- am-InGaZnO4, O atom (bonded to 1 Ga and 2 Zn at 1.86 to 2.00 Å), defect-free quenched configuration #1: r2SCAN (remark: such values missed their lab check; a learned potential made the glass) quadrupole coupling C_Q of ¹⁷O 4.11 MHz, field-gradient asymmetry η 0.39